r²SCAN-D4//ωB97X-D3(BJ) run on gas-phase dissociative ionization e⁻ + GaH3(NCMe) → GaH3 + MeCN⁺ + 2 e⁻, NCMe: acetonitrile (remark: not checked against measurements) finished: thermochemical threshold energy at 0 K = 12.33 eV
ωB97M-V//ωB97X-D3(BJ) run on gas-phase dissociative electron attachment e⁻ + BCl3(SMe2) → BCl3⁻ + Me2S (remark: not checked against measurements) finished: thermochemical threshold energy at 0 K = 0.24 eV
B2GP-PLYP-D3(BJ)//ωB97X-D3(BJ) run on the gas-phase dissociative electron attachment e⁻ + LaCl3(OH2) → LaCl3⁻ + H2O (remark: not checked against measurements) finished: thermochemical threshold energy at 0 K = -0.43 eV
r²SCAN-D4//ωB97X-D3(BJ) run on O-atom loss on electron ionization of gaseous VOCl (products: VCl⁺ + O + 2 e⁻) (remark: not checked against measurements) finished: thermochemical threshold energy at 0 K = 14.03 eV
ωB97M-V//ωB97X-D3(BJ) run on gas-phase dissociative electron attachment e⁻ + IrMeCl → IrCl⁻ + CH3 (remark: not checked against measurements; a ground state's spin is unsure) finished: thermochemical threshold energy at 0 K = 0.84 eV
r²SCAN-D4//ωB97X-D3(BJ) run on F-atom loss on electron ionization of gaseous SnF₂Br (products: SnFBr⁺ + F + 2 e⁻) (remark: not checked against measurements) finished: thermochemical threshold energy at 0 K = 12.99 eV
PBE0-D3(BJ)//ωB97X-D3(BJ) run on gas-phase dissociative ionization e⁻ + 4-NCC6H4NH2 → C7H5N2⁺ (SMILES N#Cc1ccc([NH])cc1) + H + 2 e⁻, parent molecule: 4-aminobenzonitrile finished: thermochemical threshold energy at 0 K = 12.51 eV
B2GP-PLYP-D3(BJ)//ωB97X-D3(BJ) run on gas-phase dissociative electron attachment e⁻ + SnF(dmamp) → Sn(dmamp) + F⁻, dmamp: 1-dimethylamino-2-methyl-2-propoxo (remark: not checked against measurements) finished: thermochemical threshold energy at 0 K = 2.12 eV
B2GP-PLYP-D3(BJ)//ωB97X-D3(BJ) run on gas-phase dissociative electron attachment e⁻ + Zr(NMe2)(OH)3 → Zr(OH)3⁻ + NMe2 (remark: not checked against measurements) finished: thermochemical threshold energy at 0 K = 3.46 eV
r²SCAN-D4//ωB97X-D3(BJ) run on the gas-phase dissociative electron attachment e⁻ + C2F5Cl → CF2Cl + CF3⁻, parent molecule: chloropentafluoroethane (remark: not checked against measurements) finished: thermochemical threshold energy at 0 K = 2.09 eV
B2GP-PLYP-D3(BJ)//ωB97X-D3(BJ) run on the gas-phase dissociative ionization e⁻ + SnF3(NH2) → SnF2(NH2)⁺ + F + 2 e⁻ (remark: not checked against measurements; a structure keeps a stray imaginary mode) finished: thermochemical threshold energy at 0 K = 13.41 eV
PBE0-D3(BJ)//ωB97X-D3(BJ) run on gas-phase dissociative ionization e⁻ + Si(OH)(OtBu)3 → Si(OtBu)3 + OH⁺ + 2 e⁻ (remark: not checked against measurements) finished: thermochemical threshold energy at 0 K = 18.60 eV
B2GP-PLYP-D3(BJ)//ωB97X-D3(BJ) run on gas-phase dissociative ionization e⁻ + Mo(MeCp)(NO) → Mo(NO) + MeCp⁺ + 2 e⁻ (remark: not checked against measurements; a ground state's spin is unsure; spin-contaminated) finished: thermochemical threshold energy at 0 K = 11.68 eV
r²SCAN-D4//ωB97X-D3(BJ) run on the gas-phase ion-pair formation e⁻ + MgH(tBu) → Mg(tBu)⁺ + H⁻ + e⁻ (remark: not checked against measurements) finished: thermochemical threshold energy at 0 K = 8.32 eV
B2GP-PLYP-D3(BJ)//ωB97X-D3(BJ) run on gas-phase dissociative ionization e⁻ + toluene → CH2Ph⁺ + H + 2 e⁻ (remark: this method's mean absolute error is over its lab check's limit) finished: thermochemical threshold energy at 0 K = 10.88 eV
CCSD(T)//ωB97X-D3(BJ) run on Sn⁻ + CF₃ channel in DEA to Sn(CF₃) in the gas phase (remark: not checked against measurements) finished: thermochemical threshold energy at 0 K = 1.06 eV
PBE0-D3(BJ)//ωB97X-D3(BJ) run on gas-phase dissociative ionization e⁻ + TiCp(OMe)3 → Ti(OMe)3⁺ + Cp + 2 e⁻ (remark: not checked against measurements) finished: thermochemical threshold energy at 0 K = 9.52 eV
PBE0-D3(BJ)//ωB97X-D3(BJ) run on gas-phase dissociative ionization e⁻ + Ru(EtCp)Me(CO) → Ru(EtCp)(CO) + CH3⁺ + 2 e⁻ (remark: not checked against measurements) finished: thermochemical threshold energy at 0 K = 12.46 eV
ωB97M-V//ωB97X-D3(BJ) run on formation of the C₂H₄⁺ fragment ion via e⁻ + Ni(C₂H₄) → Ni + C₂H₄⁺ + 2e⁻ in the gas phase (remark: not checked against measurements; unsure, as CCSD(T) disagrees) finished: thermochemical threshold energy at 0 K = 11.29 eV
B2GP-PLYP-D3(BJ)//ωB97X-D3(BJ) run on the gas-phase ion-pair formation e⁻ + GaCl(OEt) → Ga(OEt)⁺ + Cl⁻ + e⁻ (remark: not checked against measurements) finished: thermochemical threshold energy at 0 K = 7.60 eV
r²SCAN-D4//ωB97X-D3(BJ) run on gas-phase dissociative ionization e⁻ + ZrEtCl → ZrCl⁺ + C2H5 + 2 e⁻ (remark: not checked against measurements; a ground state's spin is unsure) finished: thermochemical threshold energy at 0 K = 9.44 eV
r²SCAN-D4//ωB97X-D3(BJ) run on gas-phase DEA channel Cu(OH)₂ + e⁻ → Cu(OH) + OH⁻ (remark: not checked against measurements; the double hybrid and the other functionals disagree) finished: thermochemical threshold energy at 0 K = 1.83 eV
B2GP-PLYP-D3(BJ)//ωB97X-D3(BJ) run on the gas-phase dissociative ionization e⁻ + AlF2Br → AlF2 + Br⁺ + 2 e⁻ (remark: not checked against measurements) finished: thermochemical threshold energy at 0 K = 15.89 eV
CCSD(T)//ωB97X-D3(BJ) run on the gas-phase dissociative ionization e⁻ + Cl2 → Cl⁺ + Cl + 2 e⁻, parent molecule: chlorine finished: thermochemical threshold energy at 0 K = 15.26 eV